the gas-phase ligand exchange Ir(EtCp)(cod) + AlCl3 → Ir(cod)Cl + Al(EtCp)Cl2 (cod: 1,5-cyclooctadiene) was studied in PBE0-D3(BJ) on a saddle from the learned potential OrbMol-v2 (remark: not checked against measurements; DFT didn't confirm this saddle), where its ΔE_el(separated reactants → TS) for step 1 of 2 on the singlet potential energy surface equals 6.1 kJ/mol.
Within ωB97M-V on a saddle from the learned potential OrbMol-v2, the reaction of Ir(NH₂)F₅ with NH₃ to form Ir(NH₂)₂F₄ and HF in the gas phase (remark: not checked against measurements; DFT didn't confirm this saddle; strong spin-orbit coupling is left out) is found to have a transition-state electronic energy relative to the separated reactants (quartet path, step 1 of 2) of 69.9 kJ/mol and a transition-state electronic energy relative to the separated reactants (quartet path, step 2 of 2) of -20.8 kJ/mol.